formula	method	remark	magnetization M [μB per atom]
tenorite (CuO)	revTPSS	in its own antiferromagnetic order	0.0